Computed values

DySiS3 (space group R-3) by r2SCAN+rVV10 (remark: 4f moments left out) => total magnetic moment per atom 0.00 μB per atom
LiAgO2 (space group Cm) by r2SCAN+rVV10 => crystallographic density Dx 5.15 g/cm^3, cohesive energy (E_coh) 3.47 eV per atom
Rb3Ag3Sb2 (space group R-3m) by HSE06 => calculated energy gap 1.74 eV
TlLu3Sc4O12 (space group Pm) by HSE06 => calculated energy gap 3.90 eV